DFT results

3C-SiC, B–P complex (B_C–P_Si), 3C structure, 0 charge state, C3v site symmetry
functional: PBEsol at r2SCAN's lattice
mean separation of the defect's phosphorus atom from 3 neighbouring carbon atoms: 1.838 Å
B-P bond distance at the defect site: 1.845 Å